According to r²SCAN+D3(BJ), Sn4S5Se3 [No. 8] (Cm ordering, 46% unlike pairs) (remark: doubtful: it includes the strain energy of another functional's geometry) has an energy relative to the Cm ordering with 33% unlike pairs of -4.246 meV/atom.